With DFT-r2SCAN, we obtain for Mn₃TiHfSi (P6₃mc, no. 186) a V/N of 14.3 Å^3/atom.